Calculated properties

PBEsol gives Sr3HfFe2O9 (P4/mmm) a N(E) within ~0.4 eV of EF of 0.222 states/eV per atom, a spin polarization ratio near the Fermi energy of -42.11 % and a highest spin moment of any atom of 2.694 Bohr magnetons. PET-OMAD-S+D3(BJ) (machine-learned potential) predicts that C7H3F2N (P2_1/m) (pressurized to 3 GPa) has a lowest zone-centre optic mode frequency (negative when imaginary) of 35.49 cm-1. MACE-MPA-0 (machine-learned potential) predicts that NbMnGa (P63/mmc) has a B0 of 140 GPa. r2SCAN+rVV10 gives AuTi3 (Pm-3m) (with the lattice vectors of Ti3Cu) a N(E) within ~0.2 eV of EF of 1.347 states/eV per atom and a mean Fermi velocity ⟨vF⟩ of 2.174 10⁵ m/s. HSE06+D3(BJ) predicts that CuF3 (C2/m) (under +3% shear between [010] and [001]) has a computed band gap Eg of 3.23 eV. PET-OMat-S (machine-learned potential) predicts that CoTa (Immm) has a formation enthalpy of -0.19 eV atom⁻¹. PBEsol gives ZnFe2RuC (P4/mmm) (uniaxial [001] strain of +1.2%) a total magnetic moment per atom of 0.77 Bohr magnetons per atom. PBEsol predicts that TiHfSr3O7 (I4mm) (ε_biax = +2.25% in the (110) plane) has a strain energy of 11.10 meV per atom and a mean biaxial stress (tension positive) of 5.713 GPa.